Computed values

monoclinic InGaZnO4 (IGZO) in P2/m, vacancy–nitrogen defect pair (V_{O}–N_{O}), cation-ordered structure, O site coordinated by 2 Ga + 2 Zn (mean distance 1.99 Å) and O site coordinated by 2 Ga + 2 Zn (mean distance 2.03 Å), total magnetic moment 1 μB for q = 0 and 0 μB for q = -1 by HISS (remark: one charge is never the lowest (negative U)) -> ΔQ (0/-1) 4.62 amu^½ Å, largest atom displacement on changing charge state, 0/-1 0.35 Å